First-principles data

1. In2SbBi, Ge_Bi (site 2 of 3) in a sheet, 1-in-6 replacement: r2SCAN (remark: doubtful) density of states within about 0.4 eV of the Fermi energy 0.318 states/eV per atom
2. AgSn2 (Fm-3m, #225): PBE atomic volume 26.1 Å³ per atom
3. GaAl2N3 (Cm, #8): PBEsol lattice parameter a 11.48 Å, lattice parameter b 3.136 Å, unit-cell edge length c 7.419 Å
4. rock-salt NbC (0 0 1) (Fm-3m, #225), 8.9 Å thick film: PBEsol work function φ 3.67 eV [experiment: NbC (Fm-3m): work function = 4.02 eV (298 K)]
5. Ga2AlSb3 (1 0 0) (Imm2, #44), 8.8 Å thick film: HSE06@PBE computed lowest direct bandgap 1.365 eV
6. ordered SnS0.6Se1.4 (Cm, #8), two-dimensional structure, 1-layer: PBE+D3(BJ) (remark: doubtful) valence band maximum below the vacuum level 6.04 eV
7. Al5PAs3Sb (Cm), (010) surface, 8.1 Å film: r2SCAN computed lowest direct bandgap 1.507 eV
8. VNbO4 (1 0 0) (P-421m, #113), 7.1 Å thick film: PBE mean nearest-neighbour distance 1.903 Å, height difference between the highest and lowest nuclei in the film 6.756 Å, separation of the closest pair of atoms 1.853 Å
9. ε-Ti2N (P42/mnm, #136): revPBE density of states within about 0.2 eV of the Fermi energy 0.510 states/eV per atom
10. ScTaO4 (0 1 0) (P-1, #2), 5.1 Å thick film: revTPSS (remark: doubtful: it includes the strain energy of another functional's geometry) γ_surf 1.91 J m⁻²
11. ordered PdGe0.5Si0.5 (Pmc21, #26): PET-MAD-S 1.6 (machine-learned potential) bulk modulus 133 GPa
12. Ru (0 0 1) (Fm-3m, #225), 9.4 Å thick film: PBE density of states within about 0.2 eV of the Fermi energy 1.583 states/eV per atom
13. LaNi2Si2 (Fmmm, #69): PBEsol (remark: doubtful) density of states within about 0.4 eV of the Fermi energy 0.716 states/eV per atom
14. Al4As3P (P-43m): B3LYP computed energy band gap 2.73 eV
15. WMoS3Se (P3m1, #156), Cr_W, 1-in-4 replacement: rev-vdW-DF2 (remark: doubtful) ΔE_sub 0.63 eV
16. MgZn2SiO5 (P4/nmm, #129): rigid-ion Morse (force field) (remark: doubtful: the cell and its end members may not have kept one structure) energy of mixing ΔE_mix (reference states: Zn3SiO5 and Mg3SiO5, both in space group P4/nmm) 14.33 meV/atom